DFT results

Crystal, Symmetry, Case, Theory, Remark, Total magnetic moment change ΔM [μB]
Hf3Ni4Ge4, Immm, "V_Ge× center, Wyck. 4h, x/a = 0, y/b = 0.2, z/c = 0.5, Ge-rich chemical potentials", r2SCAN meta-GGA, "ends as Ni on Ge's site, 4.5 Å from a vacancy of Ni", 0.0
NiCu, P6_3/mmc, "V_Ni× center, under nickel-rich conditions", r2SCAN meta-GGA, ends as Cu on Ni's site beside a vacancy of Cu, 0.6